{"compound": "CaZn2GaAl", "space_group": "I-4m2", "method": "r2SCAN+SOC", "E_form [eV per atom]": -0.36}
{"compound": "Ti6AgGe", "space_group": "P-6m2", "method": "MS1", "remark": "doubtful: it includes the strain energy of another functional's geometry", "E_form [eV per atom]": -0.22}
{"compound": "Sr2H4Se3S", "space_group": "Cm", "method": "r2SCAN+D3(BJ)", "E_form [eV per atom]": -0.96}
{"compound": "MoTiSiGe3", "space_group": "C2", "method": "optB88-vdW", "E_form [eV per atom]": -0.13}
{"compound": "ordered PbCdS1.5Se0.5", "space_group": "R-3m", "method": "r2SCAN meta-GGA", "E_form [eV per atom]": -0.69}
{"compound": "Ba4PtPd", "space_group": "C2/m", "method": "HSE06 hybrid DFT", "E_form [eV per atom]": -0.62}
{"compound": "V2S5", "space_group": "P21/m", "method": "r2SCAN+D3(BJ)", "E_form [eV per atom]": -0.72}
{"compound": "LaYPtPd", "space_group": "F-43m", "method": "SCAN", "E_form [eV per atom]": -1.11}
{"compound": "Li2PdSb", "space_group": "F-43m", "method": "DFT (PBEsol)", "E_form [eV per atom]": -0.67}
{"compound": "LiAg2Si", "space_group": "Fm-3m", "method": "PET-OMat-S (machine-learned potential)", "E_form [eV per atom]": -0.13}
{"compound": "ordered Cs0.5K0.5HI2", "space_group": "I422", "method": "r2SCAN+SOC", "E_form [eV per atom]": -0.98}
{"compound": "CaAuRuSi2", "space_group": "I-4m2", "method": "rSCAN", "remark": "doubtful: it includes the strain energy of another functional's geometry", "E_form [eV per atom]": -0.56}
{"compound": "Al4Ga2SbAs5", "space_group": "R3", "method": "DFT (PBEsol)", "E_form [eV per atom]": -0.33}
{"compound": "RbAgO2", "space_group": "Cmcm", "method": "DFT (PBEsol)", "E_form [eV per atom]": -0.72}
{"compound": "Ba2LaBiO6", "space_group": "R-3", "method": "DFT (PBEsol)", "E_form [eV per atom]": -2.45}
{"compound": "HfGe3S2Se6", "space_group": "Pm", "method": "r2SCAN+D3(BJ)", "E_form [eV per atom]": -0.51}
{"compound": "HfMo2O", "space_group": "Cmmm", "method": "HSE06 hybrid DFT", "E_form [eV per atom]": -0.55}
{"compound": "Rb2PoI6", "space_group": "I4/m", "method": "optB88-vdW", "E_form [eV per atom]": -1.20}
{"compound": "Sc3In4Si2", "space_group": "P-62m", "method": "DFT-LDA", "E_form [eV per atom]": -0.35}
{"compound": "ZrGaCd2", "space_group": "I4/mmm", "method": "PET-OMAD-S (machine-learned potential)", "E_form [eV per atom]": -0.19}
{"compound": "In3Al4P6As", "space_group": "R3m", "method": "SCAN", "remark": "doubtful: it includes the strain energy of another functional's geometry", "E_form [eV per atom]": -0.53}
{"compound": "Y2CoCuC", "space_group": "P4/mmm", "method": "optB88-vdW", "E_form [eV per atom]": -0.44}
{"compound": "Zr2CTe", "space_group": "P63/mmc", "method": "HSE06 hybrid DFT", "E_form [eV per atom]": -1.10}
{"compound": "CaCoOS", "space_group": "Cmc21", "method": "DFT-LDA", "remark": "doubtful: it includes the strain energy of another functional's geometry", "E_form [eV per atom]": -1.73}